Calculated properties

## InO [I4/mmm], (101) surface, top layer O, then In, from the bulk band edges
HSE06 results
E_vac − E_VBM: 5.52 eV

## F6MnNi [R-3], (0001) surface, top layer a half-occupied layer of Ni, then 3 F, from the bulk band edges
r2SCAN+U results
E_vac − E_VBM: 10.45 eV

## C18H20Cu2I2N2O4S2 [P-1], (10-1) surface, top layer OH (out of O2H), then O (out of O2H) and H, from the bulk band edges
HSE06 results
E_vac − E_VBM: 5.64 eV

## As2O3 [P21], (30-1) surface, ending in O over O and AsO, from the bulk band edges
r2SCAN+rVV10 results
E_vac − E_VBM: 6.16 eV

## AgO6PtTe [C2/c], (110) surface, top layer PtO (out of PtTeO2), then a half-occupied layer of O, a half-occupied layer of O, TeO (out of PtTeO2) and O, from the bulk band edges
HSE06 results
E_vac − E_VBM: 6.60 eV

## titanite-type CaO5Si2, (110) surface, top layer O, then CaSi, from the bulk band edges
r2SCAN results
E_vac − E_VBM: 7.88 eV

## InSb2S4Cl [C2/m], (001) surface, ending in SbS over S, from the bulk band edges
HSE06 results
E_vac − E_VBM: 5.76 eV

## Br12NiSc7 [R-3], (11-20) surface, top layer Br, then Br, Br and Sc, from the bulk band edges
HSE06 results
E_vac − E_VBM: 4.32 eV

## Na2CrO4 [Cmcm], (001) surface, ending in half a plane of Na over O, from the bulk band edges
HSE06 results
E_vac − E_VBM: 7.16 eV

## Cu3GaIn2Se6 [C2], (001) surface, top layer CuInSe2, then CuSe, from the bulk band edges
HSE06 results
E_vac − E_VBM: 5.62 eV

## CrF6Sc [Fm-3m], (111) surface, top layer a half-occupied layer of Cr, then 3 F, from the bulk band edges
HSE06 results
E_vac − E_VBM: 10.09 eV

## Ca2O7Ta2 [Cmc21], (110) surface, top layer CaO, then O, from the bulk band edges
HSE06 results
E_vac − E_VBM: 6.91 eV

## BaNbF7 [P21/m], (10-1) surface, ending in F over 2 F, F, Nb, Ba and 2 F, from the bulk band edges
HSE06 results
E_vac − E_VBM: 10.84 eV

## Gd5La3O12 [I212121], (111) surface, top layer 3 O, then 6 O, from the bulk band edges
r2SCAN results
E_vac − E_VBM: 5.47 eV

## AlGeO3 [P-31m], (10-10) surface, ending in AlO2 over Ge2O2, from the bulk band edges
HSE06 results
E_vac − E_VBM: 7.53 eV

## pyrite-type S2Zn, (210) surface, top layer a half-occupied layer of Zn, then S, from the bulk band edges
r2SCAN results
E_vac − E_VBM: 5.53 eV